DFT results

PdIrNb2 (P4/mmm); r2SCAN; interband ε2 (3 eV) 20; interband ε2 (5 eV) 13